First-principles data

## a-InGaZnO4 (low density, 5.53 g/cc), In atom (bonded to 6 O; 2.89 Å from the defect) at an O vacancy holding one H (charge +1; as H on metal; the missing O was bonded to 2 In, 1 Ga and 1 Zn; nearest metals Ga at 1.7 Å, Zn at 2.0 Å, In at 2.6 Å, In at 2.9 Å and Ga at 3.2 Å)
HSE06 on r2SCAN geometries results
remark: such values missed their lab check, which had only other elements; a learned potential made the glass; the sign means little, as η is near 1
C_Q (e²qQ/h) of ¹¹⁵In: 199 MHz